First-principles data

DFT (r2SCAN) run on W9O25Cl4 in P-1 finished: net spin moment = 0.00 Bohr magnetons per atom
DFT (r2SCAN) run on LiPb2NbO5 in P4mm finished: theoretical Eg^dir = 2.43 eV